Mo(CH3NCH2)(N(CH3)2)3 adsorbed on Mo/Si-terminated tetragonal MoSi2(110)
functional: rev-vdW-DF2
longest C–N bond in the adsorbed species: 1.48 Å